formula, system, method, remark, result
oxygen vacancy in amorphous Ga–Zn–O (Ga:Zn = 1:5), "150-atom supercell, sample 6", HSE06 + transition-state theory with r2SCAN prefactors, a learned potential made the glass; not checked against measurements; corrected for the glass's own relaxation, "E_a(D) of the defect (q = +2, 100–400 °C) 1.68 eV; lg(D_0 / cm² s⁻¹), charge state +2, Arrhenius fit over 100–400 °C 0.9"
interstitial H in amorphous In-Ga-Zn oxide (In:Ga:Zn = 1:2:1), 171-atom sample no. 6, HISS + transition-state theory with r2SCAN prefactors, "a learned potential made the glass; the activation energy is too high, to judge by measurements", "E_a(D) of the defect (q = +1, 100–400 °C) 0.97 eV; lg(D_0 / cm² s⁻¹), charge state +1, Arrhenius fit over 100–400 °C -2.5"